Computed values

crystal, space group, functional, result
Gd2Ir2Cu, Immm, r²SCAN, magnetic moment on the gadolinium atom 7.06 μB; magnetic moment on the iridium atom -0.10 μB
rhombohedral Sr2Mg12Ag5, No. 166, r²SCAN, Bader partial charge averaged over Sr sites 1.28 e; Bader partial charge averaged over Mg sites 0.97 e; Bader partial charge averaged over Ag sites -2.84 e